Calculated properties

monoclinic Eu$_2$Os$_2$B$_2$C [C2/m, #12] by r2SCAN+U -> energy of the trivalent state above the divalent one 0.28 eV per ion, shrinkage in volume from the divalent to the trivalent state 9.3 %